Simulation summary

the peroxide state of self-trapped holes (charge +2) in amorphous In-Zn oxide with cation ratio In:Zn = 1:2 (on atoms within a few Å of an O site at the top of the valence band, originally bonded to Zn at 1.91 Å, Zn at 2.00 Å, In at 2.11 Å, Zn at 2.40 Å) was studied in r2SCAN (remark: a learned potential made the glass; not checked against measurements, and a related check on crystals missed; a single hole may be bound too weakly; one site in one model; the holes would rather be in the valence band), where its effective correlation energy U equals 0.10 eV.
Within DD-PBE0, (O$_2$)_i in a-InGaZnO$_4$ (270 K/ps quench) (void-adjacent site where it sits as triplet O$_2$ in charge state 0, one O not bonded to any metal, the other bonded to In at 2.52 Å) (remark: a learned potential made the glass; not checked against measurements, and a related check on crystals missed; one site in one model) is found to have an effective correlation energy U of 0.53 eV.